First-principles data

When Zr6NiSi2 (P-62m) is calculated with DFT-r2SCAN, the R at λ = 450 nm is 47 %, the R at λ = 550 nm is 55 %, the R at λ = 633 nm is 51 % and the R at λ = 650 nm is 53 %.
We ran DFT-r2SCAN on NbSe4 (P4/mcc) and found that its R at λ = 450 nm is 40 %, its R at λ = 550 nm is 36 %, its R at λ = 633 nm is 37 % and its R at λ = 650 nm is 36 %.
When BaPd6In6 (Immm) is calculated with DFT-r2SCAN, the R at λ = 450 nm is 56 %, the R at λ = 550 nm is 62 %, the R at λ = 633 nm is 60 % and the R at λ = 650 nm is 60 %.
We ran r2SCAN+rVV10 on BaCuS3 (P21) and found that its R at λ = 450 nm is 17 %, its R at λ = 550 nm is 17 %, its R at λ = 633 nm is 14 % and its R at λ = 650 nm is 13 %.
When Ta8NbW2 (C2/m) is calculated with DFT-r2SCAN, the R at λ = 450 nm is 47 %, the R at λ = 550 nm is 47 %, the R at λ = 633 nm is 49 % and the R at λ = 650 nm is 50 %.
When Ag5Zn (P-62m) is calculated with DFT-r2SCAN, the R at λ = 450 nm is 89 %, the R at λ = 550 nm is 92 %, the R at λ = 633 nm is 92 % and the R at λ = 650 nm is 92 %.
We ran DFT-r2SCAN on Cu4Au3Al (P4/mmm) and found that its R at λ = 450 nm is 61 %, its R at λ = 550 nm is 72 %, its R at λ = 633 nm is 78 % and its R at λ = 650 nm is 79 %.
We ran DFT-r2SCAN on Sc5Mg2Pd2In (P4/mbm) and found that its R at λ = 450 nm is 49 %, its R at λ = 550 nm is 53 %, its R at λ = 633 nm is 51 % and its R at λ = 650 nm is 52 %.